CrO3 (Pnma) by r2SCAN+rVV10 → magnetic moment per atom 0.00 μB/atom
orthorhombic K2BiNbO6 (Ima2, no. 46) by HSE06 → computed electronic band gap 0.91 eV